First-principles data

Task: estimate the rev-vdW-DF2//r²SCAN+rVV10 result for the reaction Zn-O-H* + InMe3 → Zn-O-InMe2* + CH4 (next cycle's ligand exchange; following O-H* + ZnMe2 → O-ZnMe* + CH4 and then O-ZnMe* + H2O → O-Zn(OH)* + CH4; the grafted Zn is bonded to one O and one OH of the surface) on (101) face of α-cristobalite (SiO2) bearing 4.9 single silanols (≡Si–OH) per square nanometre (simulation box cross-sectional area: 1.63 nm2) (remark: r2SCAN+rVV10 missed its lab check on barriers; a lower path may exist).
Answer: barrier height ΔE‡ referenced to the adsorbed reactant state 0.77 eV and transition state energy E_TS referenced to the non-interacting reactants -0.08 eV

Task: estimate the HSE06 ΔSCF on r²SCAN+rVV10 geometries result for an O atom (bonded to H and C; donating an H bond to O) of intact adsorbed acetylacetone (enol) on hydroxylated (1-102) surface of α-Al2O3 with OH coverages of 4.1 nm⁻² (terminal) and 4.1 nm⁻² (bridging) (surface coverage 0.82 nm⁻²) (remark: at best metastable, as a reacted form is lower).
Answer: O 1s core-level binding energy (CLBE, from the surface's pre-adsorption vacuum level, aligned to one measured peak) 538.24 eV and O 1s core-level shift with respect to the substrate line 2.48 eV